Simulation summary

| Compound | Space group | Theory | Result |
|---|---|---|---|
| MnV3(PO4)6 | P1, #1 | r2SCAN+U shifted to the HSE06 gap | refractive index at long wavelengths 2.10; electronic permittivity 4.41; refractive index at 589 nm 2.44; birefringence at long wavelengths 0.032; birefringence at 589 nm 0.248; onset of direct absorption at 1 per μm 2.12 eV |
| C10H12N2O4S | P-1, #2 | r2SCAN+rVV10 | elastic constant (C11) 18.4 GPa; elastic constant (C12) 7.0 GPa; elastic constant (C13) 12.9 GPa; elastic constant (C22) 21.7 GPa; elastic constant (C23) 9.5 GPa; elastic constant (C33) 45.5 GPa |
| Zr3Ni4Si4 | Immm, #71 | r²SCAN | mean Bader basin volume (Zr) 13.3 Å³; mean Bader basin volume (Ni) 13.1 Å³; mean Bader basin volume (Si) 15.9 Å³ |
| C24H20N2O10Pb2 | P-1, #2 | r2SCAN+rVV10 | electrons per atom (filled shells, Pb 6p) 0.9; band centre from the valence band top (filled shells, Pb 6p) -3.25 eV; electrons per atom (filled shells, C 2p) 2.6; band centre from the valence band top (filled shells, C 2p) -4.60 eV; electrons per atom (filled shells, O 2p) 4.7; band centre from the valence band top (filled shells, O 2p) -3.49 eV |